First-principles data

Q: What does rev-vdW-DF2 give for the decomposition of surface-bound RhF<sub>3</sub> to surface-bound RhF<sub>2</sub> and fluorine adatom on Rh(111) (remark: the saddle is mainly another motion than the bond's breaking)?
A: The Rh-F distance in the transition state (breaking bond) is 1.99 Å, the magnitude of the transition state's imaginary frequency (rigid slab) is 93 cm-1, the net Bader charge on the adsorbate in the transition state is -0.87 e and the zero-point correction to the forward barrier is -0.02 eV.

Task: estimate the rev-vdW-DF2 result for the decomposition of chemisorbed or physisorbed Rh(C<sub>2</sub>H<sub>5</sub>)F<sub>2</sub> to surface-bound Rh(C<sub>2</sub>H<sub>5</sub>)F and F on Al/Rh-terminated RhAl(110).
Answer: Rh-F distance in the transition state (breaking bond) 2.21 Å, magnitude of the transition state's imaginary frequency (rigid slab) 65 cm-1, net Bader charge on the adsorbate in the transition state -1.38 e and zero-point correction to the forward barrier -0.05 eV